{"compound": "TiPtO4", "space_group": "I41md", "method": "r²SCAN", "V/N [Å³ per atom]": 10.7}
{"compound": "BaO₆SrTi₂", "space_group": "R3m", "method": "PBEsol", "remark": "doubtful", "hole effective mass (harmonic mean over directions) [m_0]": 1.355}
{"compound": "GeScSe", "space_group": "P4/nmm", "method": "MACE-MPA-0 (machine-learned potential)", "single-crystal elastic constant C44 [GPa]": 38.42, "Hill-averaged Poisson ratio": 0.207}
{"compound": "AuPt₉Rh₂", "space_group": "P4/mmm", "system": "Co_Rh, 1 in 4", "method": "vdW-DF2", "remark": "doubtful", "energy of substitution [eV]": -0.22}
{"compound": "O₂PdRb₂", "space_group": "Cmc2₁", "method": "r²SCAN", "V/N [Å³ per atom]": 18.4}
{"compound": "parahibbingite (ClFe₂H₃O₃)", "system": "Cr_Fe (4-fold site), 1 in 8", "method": "HISS", "calculated widest gap in the density of states around EF [eV]": 4.390, "calculated occupied-unoccupied gap [eV]": 4.390, "total magnetic moment per cell [μ_B]": 32, "maximum spin magnetic moment on a single atom [μ_B]": 3.621}
{"compound": "Co₃W", "system": "(100) film, about 8 Å thick ({0001} on the underlying hexagonal axes), with Ir for the outermost Co", "method": "PBEsol", "net spin moment [μ_B/atom]": 0.21}
{"compound": "TaTi2O6", "space_group": "P42/mnm", "system": "F substituting for O (site 1 of 2), 1 in 24", "method": "HSE06", "N(E) within ~0.4 eV of EF [states/eV per atom]": 0.017, "total magnetic moment per cell [μ_B]": 5, "maximum spin magnetic moment on a single atom [μ_B]": 0.714}
{"compound": "C₅Nb₂Ti₃", "space_group": "C2/m", "system": "(100) facet, 17.8 Å film", "method": "LDA", "N(E) within ~0.2 eV of EF [states/eV per atom]": 0.328}
{"compound": "ordered K₀.₆Na₀.₄I", "space_group": "Immm", "method": "r²SCAN", "conduction-band effective mass [m_0]": 0.32}
{"compound": "Fe₂Ge₂Yb", "space_group": "I4/mmm", "system": "(100) facet, 7.7 Å film", "method": "HSE06", "remark": "doubtful: the result may owe much to the strain of another method's geometry", "net spin moment [μ_B/atom]": 0.91}
{"compound": "Br₆CdK₄", "space_group": "R3̄c", "system": "neutral V_Br, 44-atom cell", "method": "HSE06", "calculated widest gap in the density of states around EF [eV]": 2.722, "calculated occupied-unoccupied gap [eV]": 1.158, "total magnetic moment per cell [μ_B]": 1, "maximum spin magnetic moment on a single atom [μ_B]": 0.258}
{"compound": "CuAgAl2O4", "space_group": "P2/m", "method": "r2SCAN+D4", "alloy formation enthalpy from the R3̄m parent compounds CuAlO₂ and AgAlO₂ [meV atom⁻¹]": 16.80}
{"compound": "NOY₂", "space_group": "R3̄m", "system": "(112̄0) facet, 10.2 Å film", "method": "HSE06", "vacuum work function [eV]": 3.06}
{"compound": "FeIO₆Rb", "space_group": "P312", "system": "(112̄0) facet, 7.5 Å film", "method": "r²SCAN", "conduction band minimum below the vacuum level [eV]": 6.14}
{"compound": "Ba2Sc2CuAgSe6", "space_group": "Pm", "method": "PET-OMat-S+D3(BJ) (machine-learned potential)", "formation enthalpy [eV/atom]": -1.47}